r2SCAN+rVV10//rev-vdW-DF2 gives SiH3 adsorbed on Co-precovered (5.4 nm⁻²) Si-terminated CoSi2(111) (lateral cell area: 1.12 nm²) (remark: the same calculation in rev-vdW-DF2 missed its lab check on clean surfaces; may include the slab's own magnetism) a formation energy referenced to gas-phase SiH4 and H2 of -2.56 eV and an adsorption energy relative to that on the clean surface (positive = destabilized) of -1.54 eV. HSE06+D3(BJ) gives an O vacancy near the interface of amorphous HfO2 on monolayer WS2 (site with bonds to 3 Hf in the amorphous HfO2 layer, 5.1 Å from interface 2, E_F at the top of the monolayer WS2 valence band, with respect to O2 molecules) (remark: one site in one model; the defect moves or rebonds away from this site; not converged with the cell's size; a lower structure may be missing; not checked against measurements) a formation energy (q = +2) of -0.71 eV. RPBE//rev-vdW-DF2 gives F-precovered Mo(321) (10.8 F per nm²) with adsorbed CHOH (lateral cell area: 1.11 nm²) (remark: the same calculation in rev-vdW-DF2 missed its lab check on clean surfaces) a formation energy E_f with respect to gaseous CH4, H2O and H2 of 2.88 eV and an adsorption energy relative to that on the clean surface (positive = destabilized) of 1.15 eV. HSE06 gives a single indium vacancy near the interface of fully strained In0.5Ga0.5As on (001)-oriented InP (2.2 Å into the In0.5Ga0.5As from interface 1, at a site bonded to 4 As, Fermi level at the VBM of In0.5Ga0.5As, against tetragonal In) (remark: one site in one model; a nearby site is lower; a lower state of another sort isn't counted; a hybrid's energy for a metal is a doubtful reference; not checked against measurements) a formation energy (q = -3) of 4.83 eV. HISS gives Al replacing Si near the interface of SiO2 on the polar Al0.25Ga0.75N surfaces (5.7 Å into the amorphous SiO2 from interface 2, the N face, (000-1), of Al0.25Ga0.75N against SiO2, at a site bonded to 4 O, Fermi level at the VBM of Al0.25Ga0.75N, against fcc Al and Si) (remark: one site in one model; a hybrid's energy for a metal is a doubtful reference; not checked against measurements) a formation energy (q = +1) of 1.72 eV, a formation energy (q = 0) of 2.68 eV and a formation energy (q = -1) of 3.63 eV. HSE06 gives O_i in a-In-Ga-Zn-O (In:Ga:Zn = 1:2:1) (at a site where it rests at charge 0 as a peroxide ion, with O bonded to In at 2.11 Å, In at 2.21 Å, and O bonded to Zn at 2.03 Å, Zn at 2.21 Å, In at 2.25 Å, Fermi level at the conduction band minimum, against ½O2) (remark: a learned potential made the glass; not checked against measurements, and a related check on crystals missed; one site in one model) a defect formation energy, q = 0 of 0.57 eV and a defect formation energy, q = -2 of -0.97 eV. HISS gives a Si vacancy near the SiO2/4H-SiC(1-100) interface (1.1 Å into the 4H-SiC from interface 2, at a site bonded to 3 C + 1 O, Fermi level at the VBM of 4H-SiC, against Si) (remark: one site in one model; includes a wider rearrangement of the stack; its rebonding leaves an atom further out short of a bond; a broken-symmetry spin state; not checked against measurements) a formation energy (q = -1) of 10.89 eV and a formation energy (q = -2) of 13.59 eV. rev-vdW-DF2 predicts that AlHCp adsorbed on Al-terminated Ni2Al3(10-11) (remark: this method missed its lab check) has an energy of formation from Al(s), CH4(g) and H2(g) of 4.63 eV. DD-PBE0 predicts that O-vacancy defect in a-In-Sn-Zn-O of metal composition In:Sn:Zn = 4:1:1 (atomic) (averaged over sites, E_F = CBM, ½O2 reference) (remark: a learned potential made the glass; not checked against measurements; some of its traps are shallow in r2SCAN, and may ionise in a larger cell; at some sites another trap is over 1 eV lower) has a defect formation energy, q = 0 of 3.23 eV. r2SCAN gives a V_O defect in the vicinity of the interface between Al2O3 and the In-terminated (001) surface of InP (4.6 Å into the amorphous Al2O3 from interface 1, the upper cation-terminated (001) face of InP against Al2O3, at a site bonded to 3 Al, Fermi level at the VBM of InP, against O2 molecules) (remark: one site in one model; not checked against measurements) a formation energy (q = 0) of 6.55 eV. optB88-vdW//rev-vdW-DF2 gives atomic H coadsorbed with a pre-existing PF3 adlayer (1.9 nm⁻²) on Al-terminated RuAl(100) (lateral cell area: 1.07 nm²) (remark: the same calculation in rev-vdW-DF2 missed its lab check on clean surfaces) an E_form (ref. H2(g)) of -0.25 eV and an adsorption energy relative to that on the clean surface (positive = destabilized) of 0.00 eV. rev-vdW-DF2 predicts that CH3CHI* on CH3-precovered Ru(0001), 5.9 CH3 nm⁻² (lateral cell area: 1.02 nm²) (remark: this method missed its lab check on clean surfaces; an adsorbed state may be short-lived) has a formation energy E_f with respect to gaseous CH4, HI and H2 of 1.12 eV and an adsorption energy relative to that on the clean surface (positive = destabilized) of -0.76 eV. HSE06 gives a Si vacancy near the interface in a ZrO2/SiO2/Si(001) stack (upper Si(001)/SiO2 interface 1, 1.7 Å into the Si, site with 4 Si bonding partners, E_F at the VBM of Si, against Si) (remark: one site in one model; includes a wider rearrangement of the stack; not checked against measurements) a formation energy (q = 0) of 3.51 eV and a formation energy (q = -1) of 4.16 eV. r2SCAN gives the Zn interstitial at the a-SiO2/a-InGaZnO4 interface, structural model 2 (0.7 Å into the amorphous SiO2 from interface 1, bonded to 4 O at charge +2, bonded to 4 O at charge 0, Fermi level at the VBM of amorphous InGaZnO4, against hcp Zn) (remark: one site in one model; includes a wider rearrangement of the stack; not checked against measurements) a formation energy (q = +2) of -4.01 eV and a formation energy (q = 0) of -0.27 eV. RPBE//rev-vdW-DF2 gives SiH2I adsorbed on Si-terminated NbSi2(10-12) precovered with 13.7 Si per nm² (1.53 nm² cell) (remark: the same calculation in rev-vdW-DF2 missed its lab check on clean surfaces; the layer has a lower arrangement that the search missed) a formation energy E_f with respect to gaseous SiH4, HI and H2 of -0.92 eV. r2SCAN gives a near-interface O vacancy in a-SiO2/β-Ga2O3(-201) (3.0 Å into the amorphous SiO2 from interface 1, at a site bonded to 2 Si, Fermi level at the VBM of β-Ga2O3, against O2 molecules) (remark: one site in one model; not converged with the cell's size; not checked against measurements) a formation energy (q = +2) of 1.43 eV. rev-vdW-DF2 gives SiHCl2 adsorbed on Si-terminated MnP-type RhSi(011) (axes b < a < c) precovered with 20.2 Rh per nm² (lateral cell area: 1.58 nm²) (remark: this method missed its lab check on clean surfaces) a formation energy E_f with respect to gaseous HCl, SiH4 and H2 of -4.39 eV. HSE06 predicts that the F dopant at the O site of amorphous Ga-Zn-O with cation ratio Ga:Zn = 1:5 (O site with original O–Zn bond lengths of 1.82, 2.05, 2.12 and 2.18 Å, E_F at the CBM, referenced to ½F2 and ½O2) (remark: a learned potential made the glass; not checked against measurements; one site in one model) has a defect formation energy, q = +1 of -1.06 eV. HISS predicts that interstitial-type H defect near the boundary of non-crystalline Y2O3 on non-crystalline SiO2 (amorphous SiO2 layer, 3.9 Å away from interface 1, bonded to 1 oxygen when the charge is +1 and to 1 silicon when it is -1, Fermi level at the top of the valence band of amorphous Y2O3, with respect to H2 molecules) (remark: one site in one model; not checked against measurements) has a formation energy (q = +1) of -1.99 eV and a formation energy (q = 0) of 2.27 eV. r2SCAN gives Ga replacing Si near the interface of Si3N4 on the polar GaN surfaces (5.0 Å into the amorphous Si3N4 from interface 2, the N face, (000-1), of GaN against Si3N4, at a site bonded to 4 N, Fermi level at the VBM of GaN, against α-Ga and Si) (remark: one site in one model; not checked against measurements) a formation energy (q = +1) of 0.81 eV, a formation energy (q = 0) of 1.98 eV and a formation energy (q = -1) of 3.63 eV. r2SCAN predicts that interstitial O near the interface of monoclinic HfO2(001) on amorphous SiO2 (5.1 Å into the monoclinic HfO2 from interface 2, bonded to 3 Hf + 1 O at charge +2, bonded to 3 Hf at charge -2, Fermi level at the VBM of monoclinic HfO2, against O2 molecules) (remark: one site in one model; not converged with the cell's size; not checked against measurements) has a formation energy (q = +2) of 0.87 eV. r2SCAN predicts that interstitial H near the interface of HfO2 on Ga-terminated GaAs(001) (0.7 Å into the amorphous HfO2 from interface 2, the lower cation-terminated (001) face of GaAs against HfO2, bonded to 1 O at charge +1, bonded to 1 O at charge -1, Fermi level at the VBM of GaAs, against H2 molecules) (remark: one site in one model; not checked against measurements) has a formation energy (q = +1) of -1.11 eV. rev-vdW-DF2 predicts that Al(CH3)Cl adsorbed on Rh(100) (remark: this method missed its lab check; some starts fell apart, so it may be short-lived) has a formation energy w.r.t. Al(s) + CH4(g) + HCl(g) + H2(g) of -2.72 eV. r2SCAN gives interstitial-type H defect near the boundary of non-crystalline HfO2 on non-crystalline In2O3 (amorphous HfO2 layer, 3.4 Å away from interface 1, bonded to 1 oxygen when the charge is +1 and to 2 hafnium when it is -1, Fermi level at the top of the valence band of amorphous In2O3, with respect to H2 molecules) (remark: one site in one model; its depth differs with its charge; not checked against measurements) a formation energy (q = +1) of -2.26 eV.